Simulation summary

A Zn atom (bonded to 4 O; 3.08 Å from the defect) at an O vacancy (charge 0; the missing O was bonded to 1 In and 3 Zn; nearest metals Zn at 1.6 Å, In at 1.6 Å, Zn at 2.3 Å, Zn at 3.0 Å and Zn at 3.1 Å) in a-InGaZnO4 (low density, 4.75 g/cc) was studied in r2SCAN meta-GGA (remark: such values missed their lab check; a learned potential made the glass; includes a lasting rearrangement of the glass), where its ⁶⁷Zn NMR quadrupolar coupling parameter C_Q equals 8.0 MHz and its EFG asymmetry parameter η equals 0.42.